Within HLE16, KAg$_3$ZnC$_6$N$_6$ in P312, #149 (on the lattice of KAg3CdC6N6) is found to have an average electron effective mass of 1.79 m_0.
Within SevenNet-0 (machine-learned potential), NaCuNiSe2 in Cm is found to have a Debye temperature Θ$_D$ from the average sound velocity of 209.9 K.
PdSnSe$_4$ in P2$_1$/c, #14 was studied in DFT-LDA, where its formation energy per atom equals -0.23 eV/atom.
MgHg$_2$Zn$_3$Te$_6$ in Pmm2, #25 (at 1 GPa) was studied in r2SCAN meta-GGA, where its calculated bandgap energy equals 0.99 eV.
V3C2 in Cmcm was studied in DFT (PBEsol), where its softest optical mode frequency at q = 0 (negative if unstable) equals 193.4 cm⁻¹.
Cd$_6$InSb in I4/mmm, #139 was studied in DFT (PBEsol), where its calculated bandgap energy equals 0.00 eV.
Within HSE06+BSE, YAlO2S in P4mm (-1.2% biaxial strain in the (001) plane) is found to have a power reflection coefficient at 589 nm of 14.86 % and a refractive index at a wavelength of 589 nm of 2.255.
InGaZnO$_4$ in R3m, #160 (-1.5% biaxial strain in the (11-20) plane) was studied in PET-OMat-S (machine-learned potential), where its mean atomic volume equals 12.0 Å³/atom.
Within RPA@r2SCAN, 1T-PdSe2 in P-3m1 (remark: doubtful: it includes the strain energy of another functional's geometry) is found to have a formation energy per atom of -0.28 eV/atom.
Sn$_3$Pb$_3$C$_4$Ge$_2$ in Pmm2, #25 (-3% uniaxial strain along [100]) was studied in HSE06 hybrid DFT, where its density of electronic states g(E) within roughly 0.4 eV on either side of the Fermi level equals 0.108 states/eV per atom.
SrScAg2Ga2 in P-3m1 was studied in HSE06 hybrid DFT, where its mean atomic volume equals 22.5 Å³/atom.
ScGeNO$_2$ in Imma, #74 was studied in PBEsol0, where its calculated bandgap energy equals 3.20 eV.
Within MACE-MPA-0+D3(BJ) (machine-learned potential), Cd3ZnS3Se in Amm2 is found to have a softest optical mode frequency at q = 0 (negative if unstable) of 28.58 cm⁻¹.
Within SCAN, BaRh$_2$O$_6$ in P$\bar{3}$1m, #162 (remark: doubtful: it includes the strain energy of another functional's geometry) is found to have a formation energy per atom of -1.42 eV/atom.
Within DFT (PBEsol), MnCoNi$_6$ in Pmm2, #25 is found to have a mean atomic volume of 10.6 Å³/atom.
Within DFT (PBEsol), Au7Zn2 in P-31m is found to have a density of electronic states g(E) within roughly 0.2 eV on either side of the Fermi level of 0.284 states/eV per atom.
Within r2SCAN meta-GGA, Pd6PtGe4 in P3m1 (on the lattice of Ni6PtGe4) is found to have a calculated bandgap energy of 0.00 eV.
V6C3P in R3 was studied in r2SCAN meta-GGA, where its mass per unit volume equals 5.555 g/cc, its mean NN distance equals 2.047 Å, its a equals 5.335 Å, its length of lattice vector c equals 13.55 Å and its mean distance between the phosphorus site and the 6 closest atoms equals 2.380 Å.
Within HSE06 hybrid DFT, NaGaW$_2$O$_8$ in P$\bar{3}$m1, #164 is found to have a calculated bandgap energy of 6.24 eV.
B20 PtAl in P213 (-1.6% uniaxial strain along [001]) was studied in r2SCAN meta-GGA, where its density of electronic states g(E) within roughly 0.2 eV on either side of the Fermi level equals 0.186 states/eV per atom, its E(ε) − E(0) equals 2.827 meV atom⁻¹ and its σ$_{uniaxial}$ (tensile > 0) equals -3.913 GPa.
CrGa in I4$_1$/amd, #141 was studied in TASK (remark: not the ground state), where its density of electronic states g(E) within roughly 0.2 eV on either side of the Fermi level equals 0.352 states/eV per atom, its DOS spin polarization near E$_F$ equals -20.52 % and its maximum local spin moment equals 3.450 μB.
Ba$_2$FePbO$_6$ in Fm$\bar{3}$m, #225 (at 6 GPa) was studied in r2SCAN meta-GGA (remark: not the ground state), where its a equals 8.109 Å, its mass per unit volume equals 7.894 g/cc, its mean NN distance equals 2.127 Å, its shortest Pb nearest-neighbour distance equals 2.142 Å, its distance from lead to the furthest atom in its first coordination sphere equals 2.142 Å and its volumetric strain equals -3.835 %.
BaCaRuBO6 in F-43m was studied in SCAN (remark: not the ground state; doubtful: it includes the strain energy of another functional's geometry), where its formation energy per atom equals -1.92 eV/atom.
Within HSE06 hybrid DFT, CrRhPtPd in P4mm, #99 (-3% biaxial strain in the (100) plane) is found to have a calculated bandgap energy of 0.00 eV.